compound & symmetry & system & theory & remark & substitution energy [eV] \\
\hline
BAlN2 & P-4m2 & Ge substituting for Al, under -1% of biaxial strain in the (001) plane (on the ordered crystal's own axes), 1 in 8 & r2SCAN+D3(BJ) & doubtful: it includes the strain energy of another functional's geometry & 5.25 \\
Ta$_{3}$WN$_{4}$ & P-6m2, hexagonal & substitutional molybdenum on the tungsten site ($\mathrm{Mo_{W}}$), 1 out of 4 & PET-MAD-S 1.6 (machine-learned potential) & - & -0.46 \\
Ga$_{3}$Nb$_{3}$N$_{8}$ & Pm, monoclinic & substitutional tin on the gallium site ($\mathrm{Sn_{Ga}}$) (site 2 of 3), 1 out of 6 & PBE & - & 1.64 \\
CaAl$_{2}$Ge$_{2}$ & P-3m1, trigonal & substitutional gallium on the aluminum site ($\mathrm{Ga_{Al}}$), 1 out of 12 & PBE & - & 0.20 \\